When the gas-phase protolysis NbBr5 + CH3CH(CH3)OH → Nb(CH3CH(CH3)O)Br4 + HBr is calculated with ωB97X-D3(BJ), the 298 K reaction entropy at 1 bar is -20.1 J/(mol K) and the zero-point energy difference (products minus reactants) is -10.7 kJ/mol.

We ran ωB97X-D3(BJ) on the gas-phase ligand exchange Mo(CH2CHCH2)Cp(CO)2 + TiCl4 → MoCpCl(CO)2 + Ti(CH2CHCH2)Cl3 and found that its 298 K reaction entropy at 1 bar is 48.2 J/(mol K) and its zero-point energy difference (products minus reactants) is -6.4 kJ/mol.

When the gas-phase abstraction Rh(acac)3 + CH3 → Rh(CH3C(O)CHC(CH2)O)(acac)2 + CH4 (acac: acetylacetonate) is calculated with ωB97X-D3(BJ), the 298 K reaction entropy at 1 bar is 2.5 J/(mol K) and the zero-point energy difference (products minus reactants) is 4.9 kJ/mol.

We ran ωB97X-D3(BJ) on the gas-phase reaction CoCp2 + Si(NH2)4 → Co(NH2)Cp + Si(NH2)3(cyclo[CHCHCHCHCH]) (second reactant: a molecular model of an amino group; surface modeled: silicon nitride) and found that its 298 K reaction entropy at 1 bar is 65.7 J/(mol K) and its zero-point energy difference (products minus reactants) is -6.4 kJ/mol.

When the gas-phase silylation Rh(Me-amd)(CO)2 + Si2H6 → Rh(SiH3)(CO)2 + SiH3N(C(CH3)(NCH3))(CH3) (Me-amd: N,N'-dimethylacetamidinate) is calculated with ωB97X-D3(BJ), the 298 K reaction entropy at 1 bar is 25.7 J/(mol K) and the zero-point energy difference (products minus reactants) is 3.2 kJ/mol.

We ran ωB97X-D3(BJ) on the vapor-phase conversion of CoCl2 into CoH(CH3)Cl2 via CH4 oxidative addition (remark: spin-contaminated; a species has a lower, rearranged form) and found that its 298 K reaction entropy at 1 bar is -119.5 J/(mol K) and its zero-point energy difference (products minus reactants) is -3.5 kJ/mol.

We ran ωB97X-D3(BJ) on the gas-phase ligand exchange BBr3 + AlI3 → BBr2I + AlBrI2 and found that its 298 K reaction entropy at 1 bar is 19.6 J/(mol K) and its zero-point energy difference (products minus reactants) is -0.4 kJ/mol.

We ran ωB97X-D3(BJ) on the ligand-exchange pathway from SiBr3CH3 + Al(CH3)3 to SiBr2(CH3)2 + Al(CH3)2Br in the gas phase and found that its 298 K reaction entropy at 1 bar is 5.0 J/(mol K) and its zero-point energy difference (products minus reactants) is 5.5 kJ/mol.

When the gas-phase ligand exchange WOF4 + BCl3 → WOClF3 + BCl2F is calculated with ωB97X-D3(BJ), the 298 K reaction entropy at 1 bar is 20.3 J/(mol K) and the zero-point energy difference (products minus reactants) is 1.3 kJ/mol.

When the gas-phase oxidative addition Ru(PhEt) + HF → RuH(PhEt)F (PhEt: ethylbenzene) is calculated with ωB97X-D3(BJ) (ωB97X-V for some structures), the 298 K reaction entropy at 1 bar is -151.5 J/(mol K) and the zero-point energy difference (products minus reactants) is 8.2 kJ/mol.

When the gas-phase protolysis Ru(CH3)Cp(CO)2 + HCOOH → Ru(HCOO)(CH3)(CO)2 + CpH is calculated with ωB97X-D3(BJ), the 298 K reaction entropy at 1 bar is 11.1 J/(mol K) and the zero-point energy difference (products minus reactants) is -3.4 kJ/mol.

We ran PBE0-D3(BJ) on the gas-phase reaction TiEt(OMe)3 → Ti(OMe)3 + Et and found that its entropy of reaction, ΔS_rxn (T = 298 K, P = 1 bar) is 192 J/(mol K).